Zn5MgO6 in Cm, carriers: electrons by PBEsol, with the gap widened to HSE06's => electronic permittivity with the gap widened to HSE06's 3.8, static permittivity with the gap widened to HSE06's 8.4
BaZnO2 in P3121, carriers: electrons by PBEsol, with the gap widened to HSE06's => electronic permittivity with the gap widened to HSE06's 3.7, static permittivity with the gap widened to HSE06's 15.6
CsScO2 in P63/mmc, carriers: electrons by PBEsol, with the gap widened to HSE06's => electronic permittivity with the gap widened to HSE06's 4.1, static permittivity with the gap widened to HSE06's 29.9
PbCdKCs in P21/m, carriers: electrons by PBEsol, with the gap widened to HSE06's => electronic permittivity with the gap widened to HSE06's 12.3, static permittivity with the gap widened to HSE06's 18.2
Mg2Al2Se4S in P-3m1 by PBEsol, with the gap widened to HSE06's => electronic permittivity with the gap widened to HSE06's 5.3, static permittivity with the gap widened to HSE06's 10.2
kotoite (magnesium orthoborate), carriers: electrons by PBEsol, with the gap widened to HSE06's => electronic permittivity with the gap widened to HSE06's 2.7, static permittivity with the gap widened to HSE06's 7.3
Rb2ScInO4 in P2/m, carriers: electrons by PBEsol, with the gap widened to HSE06's => electronic permittivity with the gap widened to HSE06's 3.6, static permittivity with the gap widened to HSE06's 17.1
antifluorite sodium telluride by PBEsol, with the gap widened to HSE06's => electronic permittivity with the gap widened to HSE06's 3.9, static permittivity with the gap widened to HSE06's 7.0
RbAuTe2 in P4/mbm by PBEsol, with the gap widened to HSE06's => electronic permittivity with the gap widened to HSE06's 8.5, static permittivity with the gap widened to HSE06's 11.0
zinc-blende AlAs in F-43m, carriers: holes by PBEsol, with the gap widened to HSE06's => electronic permittivity with the gap widened to HSE06's 8.4, static permittivity with the gap widened to HSE06's 10.4
zinc-blende beryllium oxide, carriers: holes by PBEsol, with the gap widened to HSE06's => electronic permittivity with the gap widened to HSE06's 2.9, static permittivity with the gap widened to HSE06's 6.9
CsCl-type potassium hydride in Pm-3m, carriers: holes by PBEsol, with the gap widened to HSE06's => electronic permittivity with the gap widened to HSE06's 2.9, static permittivity with the gap widened to HSE06's 10.7
Li2NaH3 in P-3m1, carriers: holes by PBEsol, with the gap widened to HSE06's => electronic permittivity with the gap widened to HSE06's 3.4, static permittivity with the gap widened to HSE06's 12.2
W2B2Se5S in P3m1, carriers: holes by PBEsol, with the gap widened to HSE06's => electronic permittivity with the gap widened to HSE06's 9.8, static permittivity with the gap widened to HSE06's 10.2
6R-PbI2 in R-3m, carriers: holes by PBEsol, with the gap widened to HSE06's => electronic permittivity with the gap widened to HSE06's 5.4, static permittivity with the gap widened to HSE06's 17.3
CaCu2S2 in P-3m1 by PBEsol, with the gap widened to HSE06's => electronic permittivity with the gap widened to HSE06's 7.0, static permittivity with the gap widened to HSE06's 13.5